Crystal; Space group; Theory; Remark; Formation energy per atom [eV per atom]
Ge6Sn3SiC6; Pm, #6; PET-OMat-S+D3(BJ) (machine-learned potential); -; 0.54
AlB7N4P4; Cm, #8; HSE06+D3(BJ); doubtful: it includes the strain energy of another functional's geometry; -0.37
MoSeTe; P63mc, #186; HSE06; doubtful: it includes the strain energy of another functional's geometry; -0.52
Mg4Ir2GeSi; P-6m2, #187; PBEsol; -; -0.53